DFT results

According to MS2, SnGeSSe (Pm, No. 6) (remark: doubtful: it includes the strain energy of another functional's geometry) has a formation energy of -0.33 eV per atom.